Relaxed structures from a DFT study of N on Si's site at the C core of the 30° Shockley partial in SiC (F-43m)

They can include metastable forms and reference structures, such as a clean host or a free molecule. Learned potentials proposed many of the starting structures, and made any amorphous part.

The defect in the dipole's cell (C288NSi287, charge +1), relaxed in r2SCAN:
576
Lattice="16.4965 -15.1155 0.7512 15.6266 15.1155 -0.6638 0 0 12.3218" pbc="T T T"
C 9.603 7.217 -0.269
Si 20.341 5.347 -0.169
C 20.321 7.23 -0.175
Si 11.404 7.849 -0.187
Si 22.089 7.867 -0.232
C 11.424 9.744 -0.168
C 16.852 2.196 -0.055
Si 13.272 2.824 -0.09
Si 18.617 2.829 -0.08
C 13.222 4.71 -0.141
C 18.572 4.715 -0.125
Si 15.005 5.337 -0.122
C 14.989 7.226 -0.133
Si 16.77 7.853 -0.13
C 16.778 9.745 -0.107
Si 13.22 10.37 -0.108
Si 18.556 10.371 -0.128
C 18.589 12.272 -0.081
Si 11.636 0.299 0.028
C 13.273 12.262 -0.039
Si 15.071 12.898 -0.021
C 9.914 -0.359 0.094
Si 9.972 -2.244 0.22
Si 20.633 -2.191 0.18
C 22.521 -5.342 0.321
C 8.242 -2.945 0.349
C 24.323 -2.764 0.334
C 6.456 -5.374 0.446
Si 8.24 -4.786 0.357
Si 24.316 -4.685 0.39
Si 4.729 -2.201 0.515
C 4.873 -0.223 0.545
Si 26.151 -2.174 0.652
Si 3.097 0.355 0.695
C 31.696 -0.321 0.84
Si 29.935 0.319 0.895
C 3.235 2.225 0.918
C 26.308 -0.285 0.954
Si 5.05 2.787 1.015
Si 26.524 2.897 1.136
C 5.109 4.682 1.06
C 26.544 4.77 1.168
Si 6.907 5.309 1.2
Si 8.709 7.869 1.245
C 7.34 -0.468 1.306
C 8.793 2.143 1.337
C 24.753 2.349 1.255
C 10.526 4.7 1.334
Si 22.993 5.392 1.284
C 22.98 7.264 1.29
Si 10.574 2.812 1.393
Si 21.272 2.845 1.4
C 15.903 4.71 1.426
C 21.235 4.731 1.363
Si 12.317 5.335 1.383
Si 17.678 5.339 1.415
C 12.306 7.225 1.366
C 17.658 7.225 1.405
Si 14.095 7.852 1.405
Si 19.432 7.853 1.376
C 14.11 9.744 1.43
C 19.43 9.738 1.395
Si 15.896 10.372 1.445
C 23.09 -0.311 1.49
C 14.177 2.195 1.473
C 19.515 2.204 1.464
Si 15.951 2.824 1.473
C 15.945 12.265 1.503
Si 17.734 12.899 1.487
C 12.502 -0.324 1.607
C 17.843 -0.32 1.583
Si 8.991 0.275 1.585
Si 14.268 0.309 1.577
Si 19.6 0.318 1.55
Si 24.73 0.529 1.591
C 14.406 -12.901 1.692
Si 16.187 -12.271 1.673
C 16.232 -10.382 1.733
Si 18.016 -9.754 1.747
Si 16.219 -4.72 1.74
C 16.17 -2.835 1.688
Si 12.601 -2.209 1.701
Si 17.942 -2.205 1.684
Si 12.689 -9.734 1.779
C 12.689 -7.853 1.796
C 18.032 -7.866 1.768
Si 14.464 -7.23 1.767
Si 19.822 -7.246 1.804
C 19.813 -5.354 1.783
C 14.444 -5.346 1.753
Si 10.883 -4.729 1.811
Si 21.599 -4.716 1.831
C 10.841 -2.845 1.772
C 21.558 -2.827 1.765
Si 23.335 -2.16 1.785
C 23.417 -7.897 1.924
Si 9.131 -7.237 1.89
C 9.114 -5.36 1.898
Si 7.348 -2.282 1.854
C 25.221 -5.335 1.966
Si 5.569 -4.75 2.001
C 5.58 -2.865 2.023
Si 27.027 -4.728 2.112
C 27.069 -2.834 2.187
C 2.252 -0.32 2.241
Si 5.826 0.308 2.166
Si 28.887 -2.216 2.261
Si 0.471 0.316 2.31
C 29.038 -0.321 2.413
Si 27.301 0.326 2.503
C 5.999 2.165 2.544
C 27.381 2.227 2.645
Si 25.659 5.391 2.729
Si 7.828 2.756 2.8
Si 23.891 2.949 2.823
C 7.818 4.666 2.776
C 23.876 4.804 2.812
Si 9.612 5.324 2.847
C 9.611 7.229 2.812
Si 22.091 7.872 2.846
C 22.164 2.225 2.94
C 13.22 4.707 2.94
Si 20.342 5.349 2.91
C 14.988 7.224 2.948
C 20.322 7.233 2.904
Si 11.407 7.856 2.893
C 11.424 9.752 2.913
Si 22.224 0.331 3.04
C 11.484 2.185 2.972
C 16.854 2.196 3.024
Si 13.269 2.82 2.994
Si 18.619 2.83 2.999
C 18.574 4.715 2.954
Si 15.004 5.336 2.96
Si 16.769 7.851 2.951
C 16.778 9.741 2.974
Si 13.219 10.373 2.973
Si 18.556 10.367 2.954
C 13.266 12.265 3.043
C 18.601 12.261 3.003
C 15.183 -0.321 3.123
C 20.486 -0.312 3.118
Si 11.583 0.304 3.133
Si 16.941 0.31 3.107
Si 15.065 12.898 3.059
C 17.067 -12.905 3.201
Si 18.853 -12.269 3.221
C 13.504 -2.838 3.241
C 18.854 -2.836 3.25
Si 15.268 -2.206 3.215
C 9.787 -0.343 3.215
Si 13.531 -12.264 3.252
C 13.568 -10.374 3.304
C 18.907 -10.384 3.288
Si 20.704 -9.773 3.347
Si 15.346 -9.748 3.283
C 15.354 -7.86 3.304
Si 11.8 -7.231 3.348
Si 17.135 -7.235 3.305
C 11.78 -5.352 3.337
C 17.12 -5.348 3.29
Si 13.549 -4.721 3.292
Si 18.902 -4.723 3.306
Si 9.942 -2.218 3.312
Si 20.629 -2.197 3.265
C 10.027 -7.857 3.405
C 20.726 -7.877 3.357
Si 22.519 -7.243 3.435
C 22.524 -5.335 3.4
Si 8.213 -4.73 3.449
C 24.333 -2.751 3.41
C 6.45 -5.363 3.525
Si 24.32 -4.679 3.468
C 8.175 -2.811 3.451
Si 4.761 -2.242 3.62
Si 26.182 -2.185 3.73
C 4.942 -0.348 3.715
Si 3.153 0.311 3.805
C 31.68 -0.321 3.917
C 26.425 -0.316 4.045
Si 29.92 0.319 3.981
Si 24.776 0.528 3.956
C 3.266 2.202 3.993
Si 5.074 2.82 4.074
C 5.108 4.709 4.144
Si 26.538 2.905 4.221
C 26.549 4.776 4.249
C 24.782 2.344 4.341
Si 6.911 5.323 4.275
Si 8.711 7.875 4.324
C 8.754 2.129 4.425
C 10.52 4.694 4.415
C 21.233 4.73 4.443
Si 22.991 5.392 4.37
C 12.304 7.223 4.446
C 22.979 7.261 4.37
C 19.511 2.204 4.545
Si 10.557 2.8 4.477
Si 21.267 2.846 4.483
C 15.904 4.71 4.507
Si 12.314 5.331 4.464
Si 17.678 5.337 4.495
C 17.657 7.222 4.486
Si 14.093 7.85 4.485
Si 19.43 7.847 4.457
C 14.107 9.741 4.51
C 19.427 9.728 4.479
Si 15.892 10.367 4.523
C 23.199 -0.274 4.596
Si 14.282 0.309 4.644
Si 19.588 0.318 4.64
C 14.183 2.195 4.552
Si 15.954 2.824 4.553
C 15.937 12.259 4.58
Si 17.721 12.893 4.563
C 12.529 -0.326 4.665
C 17.833 -0.321 4.667
C 14.4 -12.901 4.773
Si 16.183 -12.27 4.754
C 16.231 -10.381 4.814
Si 18.016 -9.75 4.829
C 18.033 -7.863 4.85
Si 14.464 -7.229 4.849
C 14.442 -5.345 4.836
Si 16.218 -4.72 4.822
C 10.852 -2.855 4.833
C 16.167 -2.835 4.771
C 21.575 -2.812 4.844
Si 12.607 -2.211 4.772
Si 17.938 -2.206 4.767
Si 8.931 0.264 4.821
Si 12.692 -9.731 4.861
C 12.689 -7.85 4.88
Si 19.823 -7.241 4.886
C 19.817 -5.348 4.864
Si 10.886 -4.735 4.881
Si 21.606 -4.707 4.912
Si 23.365 -2.141 4.873
C 23.419 -7.887 5.003
Si 9.133 -7.246 4.955
C 9.121 -5.378 4.95
C 25.221 -5.33 5.047
Si 5.57 -4.77 5.095
C 5.575 -2.9 5.142
Si 7.335 -2.297 5.099
Si 27.026 -4.726 5.197
C 27.065 -2.833 5.28
Si 28.881 -2.209 5.348
C 2.211 -0.324 5.316
Si 0.457 0.316 5.381
Si 5.728 0.294 5.373
C 29.018 -0.314 5.514
Si 27.256 0.338 5.601
C 5.96 2.175 5.623
C 7.342 -0.491 5.676
C 27.381 2.233 5.73
Si 25.654 5.392 5.811
Si 7.803 2.765 5.88
Si 23.896 2.908 5.893
C 7.81 4.673 5.854
C 23.879 4.782 5.888
Si 9.608 5.326 5.926
C 9.61 7.23 5.891
Si 22.09 7.857 5.928
C 11.5 2.187 6.048
C 22.16 2.226 6.015
C 13.224 4.711 6.02
C 18.572 4.712 6.036
Si 15.005 5.336 6.039
Si 20.34 5.344 5.992
C 14.987 7.223 6.028
C 20.32 7.224 5.985
Si 16.766 7.847 6.031
Si 11.406 7.855 5.973
C 11.425 9.749 5.993
Si 18.545 10.356 6.033
Si 22.258 0.342 6.103
C 16.853 2.195 6.106
Si 13.275 2.826 6.071
Si 18.617 2.828 6.081
C 16.77 9.735 6.055
Si 13.22 10.371 6.052
C 18.567 12.243 6.084
C 13.27 12.262 6.122
Si 15.067 12.896 6.139
C 15.17 -0.32 6.211
C 20.502 -0.306 6.182
Si 11.668 0.303 6.201
Si 16.934 0.309 6.192
C 17.068 -12.905 6.277
Si 13.53 -12.265 6.336
Si 18.861 -12.275 6.293
C 13.495 -2.833 6.327
C 18.857 -2.835 6.329
Si 15.263 -2.205 6.298
Si 20.633 -2.191 6.341
C 9.974 -0.36 6.273
C 13.568 -10.374 6.385
C 18.91 -10.387 6.365
Si 20.706 -9.768 6.428
Si 15.347 -9.749 6.364
C 15.356 -7.861 6.384
C 20.726 -7.874 6.443
Si 11.795 -7.227 6.431
Si 17.137 -7.235 6.387
C 11.771 -5.345 6.423
C 17.122 -5.349 6.371
Si 13.544 -4.718 6.375
Si 18.905 -4.724 6.388
Si 9.987 -2.25 6.388
C 10.019 -7.846 6.49
Si 22.519 -7.242 6.516
C 22.522 -5.335 6.482
Si 8.25 -4.815 6.524
C 8.271 -2.993 6.518
C 24.324 -2.761 6.495
C 6.462 -5.393 6.606
Si 24.317 -4.681 6.55
Si 4.702 -2.246 6.7
Si 26.152 -2.173 6.813
C 4.737 -0.348 6.827
Si 3.051 0.317 6.906
C 31.692 -0.323 7.002
C 26.309 -0.284 7.113
Si 29.933 0.319 7.056
C 3.242 2.205 7.082
Si 5.059 2.816 7.151
C 5.105 4.702 7.234
Si 26.524 2.897 7.297
C 26.544 4.77 7.329
C 7.376 -0.504 7.4
C 24.753 2.349 7.416
Si 6.908 5.32 7.357
Si 22.993 5.389 7.446
Si 8.71 7.873 7.405
C 8.786 2.148 7.483
Si 10.569 2.814 7.547
C 10.526 4.703 7.492
C 21.235 4.729 7.524
Si 12.316 5.335 7.544
C 12.305 7.225 7.527
C 22.981 7.259 7.454
Si 19.431 7.845 7.536
C 14.179 2.195 7.635
C 19.515 2.203 7.626
Si 15.952 2.824 7.635
Si 21.272 2.844 7.561
C 15.903 4.709 7.588
Si 17.677 5.336 7.576
C 17.656 7.221 7.566
Si 14.093 7.85 7.566
C 14.105 9.741 7.592
C 19.428 9.727 7.555
Si 15.89 10.366 7.605
Si 17.715 12.886 7.649
C 17.843 -0.32 7.745
C 23.09 -0.311 7.651
Si 9.003 0.274 7.725
Si 14.276 0.31 7.745
Si 19.6 0.318 7.712
C 15.933 12.258 7.666
Si 16.187 -12.272 7.834
Si 17.942 -2.206 7.846
C 12.516 -0.322 7.782
Si 24.73 0.529 7.751
C 14.406 -12.902 7.853
C 16.233 -10.383 7.895
Si 18.019 -9.757 7.91
Si 12.689 -9.734 7.94
C 18.034 -7.869 7.932
Si 14.463 -7.23 7.928
C 19.814 -5.356 7.949
C 14.443 -5.346 7.914
Si 16.219 -4.72 7.901
C 10.846 -2.844 7.945
C 16.17 -2.835 7.85
C 21.558 -2.827 7.927
Si 12.605 -2.207 7.868
Si 23.336 -2.16 7.947
C 12.688 -7.853 7.958
Si 19.823 -7.249 7.972
Si 10.883 -4.728 7.979
Si 21.6 -4.716 7.994
Si 7.357 -2.303 7.993
C 23.418 -7.889 8.085
Si 9.131 -7.241 8.059
C 9.117 -5.367 8.073
C 25.222 -5.332 8.127
Si 5.574 -4.777 8.159
C 5.591 -2.906 8.182
Si 27.027 -4.726 8.273
C 27.068 -2.833 8.348
Si 5.841 0.28 8.266
Si 28.885 -2.216 8.422
C 2.198 -0.334 8.436
Si 0.444 0.315 8.489
C 29.036 -0.321 8.575
Si 27.3 0.325 8.664
C 6.003 2.134 8.686
C 27.38 2.227 8.806
Si 7.824 2.754 8.945
C 7.816 4.663 8.932
Si 25.659 5.39 8.893
Si 23.891 2.949 8.985
C 23.876 4.803 8.975
Si 9.61 5.323 9.004
C 9.609 7.227 8.972
Si 22.093 7.868 9.01
C 11.481 2.187 9.13
C 22.164 2.225 9.101
C 13.219 4.707 9.101
C 18.574 4.715 9.116
Si 15.003 5.334 9.12
Si 20.342 5.348 9.072
C 14.986 7.222 9.109
C 20.323 7.231 9.066
Si 16.767 7.847 9.111
Si 11.405 7.855 9.054
C 16.774 9.737 9.134
C 11.421 9.751 9.075
Si 13.217 10.371 9.135
Si 18.552 10.355 9.111
Si 22.224 0.331 9.202
C 16.855 2.196 9.186
Si 13.267 2.82 9.153
Si 18.619 2.83 9.16
C 18.59 12.248 9.16
C 13.262 12.264 9.206
Si 15.058 12.896 9.222
C 15.186 -0.321 9.29
C 20.486 -0.312 9.28
Si 11.576 0.309 9.296
Si 16.943 0.31 9.271
C 17.064 -12.907 9.364
Si 13.53 -12.264 9.413
Si 18.856 -12.28 9.377
Si 15.346 -9.748 9.443
C 13.506 -2.838 9.407
C 18.854 -2.836 9.412
Si 15.269 -2.206 9.378
Si 20.63 -2.197 9.427
C 9.765 -0.329 9.38
C 13.567 -10.374 9.465
C 18.909 -10.394 9.454
Si 20.71 -9.794 9.521
C 15.354 -7.861 9.464
C 20.729 -7.89 9.532
Si 11.8 -7.231 9.511
Si 17.135 -7.235 9.466
C 11.781 -5.352 9.502
C 17.12 -5.349 9.451
Si 13.55 -4.721 9.455
Si 18.903 -4.724 9.469
Si 9.933 -2.206 9.478
C 10.028 -7.858 9.572
Si 22.519 -7.249 9.6
C 22.523 -5.338 9.564
Si 8.209 -4.72 9.618
Si 24.319 -4.681 9.63
C 8.159 -2.782 9.623
C 24.333 -2.753 9.572
C 6.451 -5.368 9.691
Si 4.752 -2.285 9.756
C 4.901 -0.402 9.775
Si 26.181 -2.186 9.891
Si 3.14 0.306 9.978
C 31.662 -0.323 10.091
Si 29.91 0.318 10.148
Si 24.776 0.527 10.117
C 26.424 -0.318 10.207
C 3.261 2.182 10.156
Si 5.077 2.717 10.234
C 5.121 4.638 10.328
Si 26.538 2.904 10.382
C 26.55 4.775 10.411
Si 6.908 5.296 10.438
C 24.782 2.343 10.502
Si 22.991 5.394 10.533
C 22.98 7.264 10.535
Si 8.707 7.865 10.485
C 8.749 2.146 10.578
Si 10.558 2.803 10.634
Si 21.268 2.846 10.644
C 10.517 4.693 10.575
C 21.233 4.731 10.605
Si 12.313 5.331 10.625
C 12.303 7.222 10.607
C 17.657 7.223 10.647
Si 14.093 7.85 10.646
Si 19.431 7.848 10.618
C 19.427 9.732 10.639
C 14.179 2.194 10.712
C 19.512 2.204 10.706
Si 15.952 2.824 10.713
C 15.903 4.71 10.668
Si 17.678 5.338 10.656
C 14.108 9.741 10.671
Si 15.893 10.368 10.684
C 15.94 12.26 10.741
Si 17.723 12.894 10.723
C 12.517 -0.326 10.827
C 17.835 -0.32 10.829
C 23.199 -0.274 10.757
Si 14.277 0.309 10.806
Si 19.588 0.318 10.802
C 14.398 -12.901 10.935
Si 16.18 -12.269 10.914
C 16.169 -2.835 10.933
Si 12.604 -2.211 10.933
Si 17.939 -2.205 10.928
C 16.229 -10.381 10.975
Si 18.014 -9.751 10.988
Si 12.693 -9.732 11.022
C 12.69 -7.851 11.041
C 18.032 -7.864 11.01
Si 14.464 -7.229 11.009
Si 19.823 -7.245 11.05
C 19.817 -5.351 11.027
C 14.444 -5.346 10.997
Si 10.885 -4.732 11.043
Si 16.219 -4.72 10.983
C 10.845 -2.85 10.995
C 21.575 -2.814 11.006
Si 23.364 -2.143 11.034
Si 8.876 0.304 10.974
Si 9.131 -7.24 11.119
C 9.117 -5.366 11.117
Si 21.605 -4.71 11.074
C 23.416 -7.905 11.167
C 25.219 -5.337 11.209
Si 5.568 -4.769 11.252
C 5.563 -2.885 11.294
Si 7.286 -2.238 11.266
Si 27.024 -4.729 11.359
C 27.063 -2.836 11.442
Si 28.879 -2.21 11.511
C 2.216 -0.325 11.479
Si 0.455 0.317 11.543
C 29.011 -0.315 11.679
Si 27.253 0.337 11.765
N 5.808 0.351 11.782
C 5.948 1.969 11.819
C 7.152 -0.357 11.945
C 27.38 2.232 11.892
C 7.792 4.635 12.021
C 23.88 4.782 12.05
Si 25.654 5.392 11.971
Si 7.816 2.714 12.065
Si 23.896 2.908 12.054
Si 9.604 5.309 12.089
C 11.492 2.185 12.207
C 22.161 2.226 12.176
C 20.503 -0.306 12.343
Si 22.259 0.343 12.264
C 17.068 -12.904 12.437
Si 18.857 -12.267 12.45
C 15.168 -0.32 12.37
Si 16.933 0.31 12.352
Si 13.529 -12.265 12.497
C 13.568 -10.375 12.546
C 18.907 -10.385 12.523
Si 15.345 -9.748 12.525
C 15.355 -7.861 12.545
Si 17.136 -7.235 12.546
C 17.122 -5.348 12.531
Si 13.545 -4.719 12.535
Si 18.904 -4.722 12.547
C 13.495 -2.834 12.486
C 18.857 -2.834 12.49
Si 15.262 -2.205 12.458
Si 20.708 -9.788 12.586
C 20.726 -7.887 12.601
C 10.02 -7.845 12.649
Si 11.796 -7.228 12.591
C 11.773 -5.346 12.581
Si 22.518 -7.251 12.677
